LiLaInNbN4 (space group I-4) by r2SCAN with independent particles and HSE06's gap -> Abbe number Vd 14.5, spread of the absorption onset energy E_onset between polarisations 0.12 eV, ε∞ (IPA) 6.57, theoretical maximum solar cell efficiency for a film 500 nm thick 0.8 %, α at λ = 589 nm 0.00 per μm
Sc2SnO4 (space group #62) by r2SCAN with independent particles and HSE06's gap -> Abbe number Vd 12.3
Cu12Si5O16 (space group #197) by r2SCAN with independent particles and HSE06's gap -> Abbe number Vd 21.3, spread of the absorption onset energy E_onset between polarisations 0.00 eV, ε∞ (IPA) 2.97, theoretical maximum solar cell efficiency for a film 500 nm thick 0.2 %, α at λ = 589 nm 0.00 per μm
Y5Si3N9 (space group #64) by r2SCAN with independent particles and HSE06's gap -> Abbe number Vd 17.9, spread of the absorption onset energy E_onset between polarisations 0.16 eV, ε∞ (IPA) 5.83, theoretical maximum solar cell efficiency for a film 500 nm thick 1.7 %, α at λ = 589 nm 0.00 per μm
4H-GaN (space group P63mc) by r2SCAN with independent particles and HSE06's gap -> Abbe number Vd 20.4, spread of the absorption onset energy E_onset between polarisations 0.01 eV, ε∞ (IPA) 4.98, theoretical maximum solar cell efficiency for a film 500 nm thick 3.3 %, α at λ = 589 nm 0.00 per μm; vs experiment: GaN (hexagonal, P63mc): electronic permittivity 5.35 (298 K)
K6(XeO6)(O2) (space group #2) by r2SCAN with independent particles and G0W0's gap -> Abbe number Vd 49.3, ε∞ (IPA) 2.50, theoretical maximum solar cell efficiency for a film 500 nm thick 0.0 %, α at λ = 589 nm 0.00 per μm
TlYSiO4 (space group #62) by r2SCAN with independent particles and HSE06's gap -> Abbe number Vd 20.0, spread of the absorption onset energy E_onset between polarisations 0.25 eV, ε∞ (IPA) 4.12, theoretical maximum solar cell efficiency for a film 500 nm thick 0.0 %, α at λ = 589 nm 0.00 per μm